DFT results

With PBEsol, we obtain for the scandium indium nitride Sc2InN3 (P-3m1, #164) a bulk modulus K of 202 GPa.